First-principles data

Si in place of Ru at the RuAl(110) / TaN(0001) (WC-type, Ta-terminated) coincidence interface, substitutional on Ru (1.5 Å from the interface plane, one solute per 1.51 nm²), 6:10 commensurate cells, misorientation 24.7°, TaN strains 1.6% and -0.5% / r²SCAN (remark: not checked against measurements; an idealized interface, with no sites tried inside the TaN; the solute has traded sites with a host atom; the solute relaxes over 1 Å off that site) / segregation energy from a substitutional site in bulk RuAl (negative if bound) -0.53 eV
Al substituting for Ru at the Σ5 (310)[001] symmetric tilt grain boundary in CsCl-type RuAl, substituting for Ru 3.2 Å from the boundary plane, one antisite atom per 0.84 nm² / r²SCAN (remark: not checked against measurements) / segregation energy from a substitutional site in bulk RuAl (negative if bound) 0.50 eV
Ti substituting for Ru at the coincidence interface of RuAl(110) with N-terminated TiN(111), substitutional on Ru (0.8 Å from the interface plane, one solute per 1.64 nm²), 13:21 commensurate cells, misorientation 11.3°, TiN strains 1.7% and -1.2% / r²SCAN (remark: not checked against measurements; an idealized interface, with no sites tried inside the TiN) / segregation energy from a substitutional site in bulk RuAl (negative if bound) -1.76 eV
Al-site Mn at the coincidence interface of RuAl(110) on O-terminated α-quartz SiO2(0001), one impurity atom per 1.26 nm², near-coincidence match of 10:6 surface cells, in-plane rotation 0°, misfit accommodated by straining SiO2 1.1% and -1% / RPBE (remark: not checked against measurements; an idealized interface, with no sites tried inside the SiO2; the partner has distorted; the host has moments that may be an artifact; the interface was relaxed in a higher electronic state) / segregation energy from a substitutional site in bulk RuAl (negative if bound) (most stable site) 0.18 eV